Computed values

compound  space group  method  result
Sr2GdBiO6  P2_1/c  r²SCAN  average phonon frequency of the Sr atoms 129 cm⁻¹; average phonon frequency of the Gd atoms 144 cm⁻¹; average phonon frequency of the Bi atoms 165 cm⁻¹; average phonon frequency of the O atoms 362 cm⁻¹
CoTi(PO4)2  P-1  r2SCAN+U  average phonon frequency of the Co atoms 183 cm⁻¹; average phonon frequency of the Ti atoms 337 cm⁻¹; average phonon frequency of the P atoms 632 cm⁻¹; average phonon frequency of the O atoms 520 cm⁻¹
SrRhIrO6  P312  r²SCAN  ⟨ω_ph⟩ 351 cm⁻¹; Debye temperature from the first moment of the phonon density of states 673 K; widest phononic band gap 38 cm⁻¹; vibrational energy at 0 K 65.2 meV atom⁻¹; mass-specific isochoric heat capacity at 298 K 0.359 J g⁻¹ K⁻¹
BaRhIn2  Cmcm  r²SCAN  average phonon frequency of the Ba atoms 81 cm⁻¹; average phonon frequency of the Rh atoms 107 cm⁻¹; average phonon frequency of the In atoms 104 cm⁻¹